Compound  Space group  Case  Functional  Theoretical electronic band gap [eV]
Mg3ZnS2Te2  Pmm2  -  hybrid DFT (HSE06)  2.7
TiZr3Ga2  Fmm2  on the lattice of HfZr3Ga2  hybrid DFT (HSE06)  0.0
rhombohedral Ba-Pt-Ga compound BaPtGa2  R-3m  -  HSE12s  0.0
orthorhombic Ir-Sn compound IrSn  Pnma  on the lattice of IrGe  DFT (PBEsol)  0.0
cubic Ga-Sc-Au compound GaSc2Au  Fm-3m  -  r2SCAN+SOC  0.0
trigonal Hf2TiNbN4 (hafnium titanium niobium nitride)  P3m1  -  hybrid DFT (HSE06)  0.0
orthorhombic Fr2CuAgO4 (francium copper silver oxide)  Amm2  -  DD-r2SCANH  4.1
tetragonal Ti-V-W compound TiV5W2  I4/mmm  -  HISS  0.0